DFT results

1. Ti<sub>3</sub>FeLi<sub>2</sub>O<sub>8</sub> (01-12) [#160]: DFT-r2SCAN surface energy per unit area 0.8 J/m^2